Computed values

- fluorine at the [1-10] tilt Σ3 (111) symmetric coincidence-site-lattice grain boundary in BCC Mo, areal solute density 1/0.69 nm⁻²: DFT-r2SCAN (remark: this method missed its lab check) impurity segregation energy from substitutional solution in bulk molybdenum, energetically most favourable site (negative if bound) -2.43 eV